## GeSiO$_{4}$ (C2, No. 5), pressurized to 12 GPa
DFT-LDA results
hole mass (harmonic mean over directions): 2.702 m_e

## LiCuS (F$\bar{4}$3m, No. 216)
r²SCAN+D3(BJ) results
static permittivity: 10.0